DFT results

Formula  Case  Theory  Remark  Ea along the proposed path (from the adsorbed reactant) [eV]
reaction Ir(EtCp)(chd)* → Ir(EtCp)* + chd* on Ir(211)  chd: 1,3-cyclohexadiene  optB88-vdW//rev-vdW-DF2  the same calculation in rev-vdW-DF2 missed its lab check; an adsorbate's ring lies on the surface, and has nearly left its metal; no saddle was found on the path  0.73